K₄OBr₂ in C2/m was studied in r²SCAN, Reuss's bound at 300 K, where its r2SCAN Reuss-averaged bulk modulus at 300 K equals 10 GPa.